Simulation summary

With HSE, we obtain for the (100) face of Zn3SSe2 (#119) (film 3.9 angstroms in thickness) a mean distance to the nearest neighbour of 2.324 Å, a distance between the film's outermost nuclei of 3.246 Å and a shortest distance between two atoms of 2.251 Å.